Calculations on Mg3RuPd2In3 [P-62m, No. 189] with DFT-r2SCAN yield an absorption of a small sphere in water (400 to 700 nm) of 20 μm²/μm³ and an absorption of a small sphere in water (700 to 1350 nm) of 4.9 μm²/μm³.
With DFT-r2SCAN, we obtain for NdRh4B4 [P42/nmc] a volume of 11.9 Å³/atom.
Calculations on Sr2Zn3(PO4)2(TeO3)2 [P2_1/c, No. 14] with DFT-r2SCAN yield an electron density of states mass of 1.6 m_e, an effective density of conduction states at 300 K of 4.9e+19 per cm³, a distance to the next conduction band of 0.01 eV, a hole mass of 11 m_e, a hole density of states mass of 15 m_e and an effective density of valence states at 300 K of 1.5e+21 per cm³.
With DFT-r2SCAN, we obtain for La2ScPt3Al4 [P-4m2, No. 115] a volume of 20.6 Å³/atom.
With r2SCAN+rVV10 shifted to the HSE06 gap, we obtain for CsPu2Cl5 [Immm, No. 71] a refractive index at 589 nm (along a) of 1.49, a refractive index at 589 nm (along b) of 1.94 and a refractive index at 589 nm (along c) of 1.67.
With r2SCAN+U, we obtain for Ba2Mo3O10 [C2/m] a volume of 13.6 Å³/atom.
Calculations on (CO2)(Cl2) [C2/m, No. 12] with r2SCAN+rVV10 yield a mean electron mass of 9.10 m_e.
With r2SCAN+rVV10, we obtain for TlGdS2 [P6_3/mmc, No. 194] a hole mass (in the ab plane) of 0.65 m_e and a hole mass (along c) of 0.24 m_e.
Calculations on NbOBr3 [P-42_1m, No. 113] with r2SCAN+rVV10 shifted to the HSE06 gap yield an onset of direct absorption at 1 per μm of 3.15 eV, a computed onset above band gap of 0.18 eV, an onset of direct absorption at 10 per μm of 3.27 eV, a direct absorption at 589 nm of 0.00 per μm and an efficiency of an ideal solar cell 0.5 μm thick by direct absorption of 3.2 %.
With r2SCAN+rVV10, we obtain for In2SiTe6 [C2/c] a computed least direct gap with spin-orbit coupling of 1.01 eV.
With DFT-r2SCAN, we obtain for Ti4MnFe [P4/mmm, No. 123] a shear modulus of 67.1 GPa, a Young's modulus of 171 GPa, a Poisson ratio of 0.28, a density of 5.66 g/cm³, a hydrostatic bulk modulus of 128 GPa and a universal anisotropy index of 0.36.
Calculations on HfTiSbP [P-6m2, No. 187] with DFT-r2SCAN yield an elastic constant (C11) of 194 GPa, an elastic constant (C12) of 74.3 GPa, an elastic constant (C13) of 91.3 GPa, an elastic constant (C33) of 210 GPa and an elastic constant (C44) of 116 GPa.
With r2SCAN+U, we obtain for K3Sc2MoO6 [C2/m] a mean Bader basin volume (K) of 16.7 Å³, a mean Bader basin volume (Sc) of 8.5 Å³, a mean Bader basin volume (Mo) of 13.2 Å³ and a mean Bader basin volume (O) of 13.9 Å³.
With DFT-HSE06, we obtain for K3Ho2YSe6 [C2/m, No. 12] (remark: 4f levels left out) a computed band gap of 2.74 eV.
Calculations on ZrNb2Sn [Cmcm, No. 63] with DFT-r2SCAN yield a volume of 20.6 Å³/atom.
With DFT-r2SCAN, we obtain for Y12Co6Sb [Im-3] a net moment of 0.06 μB/atom.
With DFT-r2SCAN, we obtain for GdCr2Al20 [Fd-3m] a magnetisation of 0.32 T and a spin polarisation at Fermi level of 3 %.
Calculations on TaO(AsO4) [P4/n, No. 85] with DFT-r2SCAN yield an electrons per atom (filled shells, O 2p) of 4.9 and a band centre from the valence band top (filled shells, O 2p) of -2.39 eV.
Calculations on C10H8Cl3N3OS [P-1, No. 2] with r2SCAN+rVV10 yield a bulk over shear modulus of 2.21, a longitudinal sound speed of 3.43 km/s, a transverse sound speed of 1.82 km/s, a mean sound speed of 2.04 km/s, a Debye temperature of 269 K and a minimum lattice thermal conductivity of 0.78 W/(m K).
With DFT-r2SCAN, we obtain for RbRuF5 [C2/c, No. 15] a volume of 16.5 Å³/atom.
With r2SCAN+rVV10, we obtain for Cu3TiTe4 [P-43m] an energy of formation of -0.37 eV/atom.
With DFT-r2SCAN, we obtain for Sc3Ga2Al [Cmmm] an electrons per atom (filled shells, Al 3p) of 2.3 and a band centre from the Fermi level (filled shells, Al 3p) of -2.87 eV.
With r2SCAN+rVV10, we obtain for Ag3ReBr8 [C222] a nearest neighbours (Re–Br) of 2.51 Å and a nearest neighbours (Ag–Br) of 2.65 Å.
Calculations on post-perovskite NaZnF3 [Cmcm] with DFT-r2SCAN yield a hole mass (along c) of 1.1 m_e, a hole mass (along a) of 33 m_e and a hole mass (along b) of 44 m_e.